Calculated properties

Within HISS, a (010)-oriented slab of MgCdZnTe$_3$ (about 9 Å thick (on the ordered crystal's own axes), with Se for the outermost Te) is found to have a calculated smallest direct gap of 2.841 eV.